DFT results

We ran r²SCAN on Pt6GaGe (space group I-42m) ((001) biaxial strain, ε = +0.8%) and found that its lattice constant a is 5.559 Å, its lattice constant c is 7.869 Å, its density is 17.93 g/cm³, its mean distance to the nearest neighbour is 2.569 Å, its shortest distance from Ge to its first shell of neighbours is 2.489 Å and its longest distance from Ge to its first shell of neighbours is 3.096 Å. When ScGa3Al3N7 (space group Cm) (-4.5% uniaxial strain along [010]) is calculated with r²SCAN, the lattice constant a is 10.56 Å, the lattice constant b is 3.034 Å, the lattice constant c is 9.773 Å, the density is 4.627 g/cm³, the mean distance to the nearest neighbour is 1.903 Å and the shortest distance from Sc to its first shell of neighbours is 2.029 Å. We ran r²SCAN on Co3AgAl4 (space group P4/mmm) and found that its lattice constant a is 2.810 Å, its lattice constant c is 12.67 Å, its density is 6.519 g/cm³, its mean distance to the nearest neighbour is 2.485 Å, its shortest distance from Co to its first shell of neighbours is 2.434 Å and its longest distance from Co to its first shell of neighbours is 2.461 Å. When Sn2Ge2SeTe3 (space group Pm) (+0.8% uniaxial strain along [010]) is calculated with r2SCAN+rVV10, the lattice constant a is 4.651 Å, the lattice constant b is 4.227 Å, the lattice constant c is 11.87 Å, the density is 6.007 g/cm³, the mean distance to the nearest neighbour is 2.727 Å and the shortest distance from Ge to its first shell of neighbours is 2.510 Å. Measurements on CO2 (solid, Pa-3) at ambient pressure find a density of 1.565 g/cm³ (193 K). We ran HSE06+D3 on carbon dioxide (CO2) (space group Pnma) (external pressure of 2 GPa) and found that its lattice constant a is 8.728 Å, its lattice constant b is 4.988 Å, its lattice constant c is 3.568 Å, its density is 1.882 g/cm³, its mean distance to the nearest neighbour is 1.161 Å and its shortest distance from O to its first shell of neighbours is 1.161 Å. We ran GGA-PBEsol on Co3PdNi4 (space group C2/m) ((100) biaxial strain, ε = -1%) and found that its lattice constant a is 7.999 Å, its lattice constant b is 3.464 Å, its lattice constant c is 6.955 Å, its density is 9.898 g/cm³, its mean distance to the nearest neighbour is 2.421 Å and its shortest distance from Pd to its first shell of neighbours is 2.516 Å. We ran r²SCAN on Al3Sb2As (space group Cmcm) (ε_[001] = -1.2%, uniaxial) and found that its lattice constant a is 12.13 Å, its lattice constant b is 6.948 Å, its lattice constant c is 6.130 Å, its density is 5.135 g/cm³, its mean distance to the nearest neighbour is 2.698 Å and its shortest distance from As to its first shell of neighbours is 2.603 Å. We ran r2SCAN+D3(BJ) on LiAg2PCl6 (space group R3) and found that its lattice constant a is 6.971 Å, its lattice constant c is 22.36 Å, its density is 2.469 g/cm³ and its mean distance to the nearest neighbour is 2.192 Å. When TiPt2S3Se3 (space group P3m1) ((0001) biaxial strain, ε = +1.6%) is calculated with HSE06+D3, the lattice constant a is 3.624 Å, the lattice constant c is 16.55 Å, the density is 6.803 g/cm³, the mean distance to the nearest neighbour is 2.446 Å, the shortest distance from Pt to its first shell of neighbours is 2.405 Å and the longest distance from Pt to its first shell of neighbours is 2.467 Å. When La12In3Al (space group P4/mmm) is calculated with r²SCAN, the lattice constant a is 5.047 Å, the lattice constant c is 20.25 Å, the density is 6.562 g/cm³ and the mean distance to the nearest neighbour is 3.550 Å. Experimentally, unstrained InBi (tetragonal PbO (B10) type, P4/nmm) has a = 5 Å (X-ray diffraction). We ran r²SCAN on InBi (space group P4/nmm) (+1% uniaxial strain along [110]) and found that its lattice constant a is 4.896 Å, its lattice constant c is 5.262 Å, its density is 8.526 g/cm³, its mean distance to the nearest neighbour is 3.091 Å, its shortest distance from Bi to its first shell of neighbours is 3.091 Å and its longest distance from Bi to its first shell of neighbours is 3.091 Å. We ran r²SCAN on a sheet of Sb4SSeTe4 (-2% uniaxial strain along a shortest lattice vector) and found that its lattice constant a is 4.090 Å, its lattice constant b is 7.382 Å, its mean distance to the nearest neighbour is 2.831 Å, its height between the outermost atoms is 7.473 Å, its shortest distance from Te to its first shell of neighbours is 2.878 Å and its longest distance from Te to its first shell of neighbours is 3.336 Å. We ran r2SCAN+D3(BJ) on C4H5N3Se (space group P-1) and found that its lattice constant a is 6.439 Å, its lattice constant b is 6.586 Å, its density is 2.050 g/cm³, its mean distance to the nearest neighbour is 1.188 Å, its shortest distance from N to its first shell of neighbours is 1.026 Å and its longest distance from N to its first shell of neighbours is 1.318 Å. When Pt5Se6Te4 (space group P-3m1) is calculated with r2SCAN+rVV10, the lattice constant a is 3.871 Å, the lattice constant c is 25.79 Å, the density is 9.720 g/cm³ and the mean distance to the nearest neighbour is 2.591 Å. We ran r²SCAN on SiSn (space group P63mc) and found that its lattice constant a is 4.237 Å, its lattice constant c is 6.993 Å, its density is 4.484 g/cm³ and its mean distance to the nearest neighbour is 2.600 Å. We ran r²SCAN on AlMo5 (space group Cmmm) (-0.75% biaxial strain in the (010) plane) and found that its lattice constant a is 4.395 Å, its lattice constant b is 9.474 Å, its lattice constant c is 4.425 Å, its density is 9.135 g/cm³, its mean distance to the nearest neighbour is 2.674 Å and its shortest distance from Mo to its first shell of neighbours is 2.629 Å. We ran r²SCAN on CuInSbS4 (space group Imma) and found that its lattice constant a is 7.406 Å, its lattice constant b is 7.503 Å, its lattice constant c is 10.73 Å, its density is 4.774 g/cm³ and its mean distance to the nearest neighbour is 2.399 Å. In experiments on unstrained Mn3N2 (tetragonal, I4/mmm), a = 2.974, c = 12.126 Å. When trimanganese dinitride (Mn3N2) (space group I4/mmm) (ε_[001] = -3%, uniaxial) is calculated with GGA-PBEsol (remark: not the ground state), the lattice constant a is 2.830 Å, the lattice constant c is 11.51 Å, the density is 6.950 g/cm³, the mean distance to the nearest neighbour is 1.901 Å, the shortest distance from Mn to its first shell of neighbours is 1.846 Å and the longest distance from Mn to its first shell of neighbours is 2.002 Å. When CoCu5Al (space group I4mm) is calculated with GGA-PBEsol, the lattice constant a is 2.601 Å, the lattice constant c is 24.14 Å, the density is 8.207 g/cm³ and the mean distance to the nearest neighbour is 2.509 Å. When Zr4Ir4FeCoNi2Al4 (space group I-42m) ((001) biaxial strain, ε = +3%) is calculated with GGA-PBEsol, the lattice constant a is 6.350 Å, the lattice constant c is 11.96 Å, the density is 10.15 g/cm³, the mean distance to the nearest neighbour is 2.693 Å, the shortest distance from Ir to its first shell of neighbours is 2.694 Å and the longest distance from Ir to its first shell of neighbours is 2.703 Å. When Ag3Mn3VS8 (space group R-3m) (+0.75% biaxial strain in the (0001) plane) is calculated with GGA-PBEsol, the lattice constant a is 6.813 Å, the lattice constant c is 19.08 Å, the density is 5.170 g/cm³, the mean distance to the nearest neighbour is 2.440 Å, the shortest distance from V to its first shell of neighbours is 2.382 Å and the longest distance from V to its first shell of neighbours is 2.382 Å. We ran rVV10 on VPt2Se5Te (space group P3m1) and found that its lattice constant a is 3.781 Å, its lattice constant c is 16.52 Å, its density is 7.821 g/cm³ and its mean distance to the nearest neighbour is 2.583 Å. When Nb2MoWPt2Al10 (space group Fmm2) (external pressure of 10 GPa) is calculated with r²SCAN, the lattice constant a is 7.285 Å, the lattice constant b is 7.431 Å, the lattice constant c is 17.08 Å, the density is 8.086 g/cm³, the mean distance to the nearest neighbour is 2.607 Å and the shortest distance from W to its first shell of neighbours is 2.613 Å. When CaCrMnP2 (space group I-4m2) is calculated with GGA-PBEsol, the lattice constant a is 3.832 Å, the lattice constant c is 10.08 Å, the density is 4.689 g/cm³ and the mean distance to the nearest neighbour is 2.424 Å.